We ran transition-state theory on PBEsol with r2SCAN+rVV10's prefactor on a single Cu adatom at a B step (with a triangular microfacet), with Si in every second site of its edge, of Cu(111) (remark: the same calculation in r2SCAN+rVV10 missed its lab check on barriers; the added element's arrangement is assumed) and found that its k<sub>edge</sub> per path for hopping along the step foot (T = 25 °C) is 4300 s⁻¹, its k<sub>edge</sub> per path for hopping along the step foot (T = 100 °C) is 250000 s⁻¹, its k<sub>edge</sub> per path for hopping along the step foot (T = 250 °C) is 2.5e+07 s⁻¹ and its k<sub>edge</sub> per path for hopping along the step foot (T = 400 °C) is 3.3e+08 s⁻¹.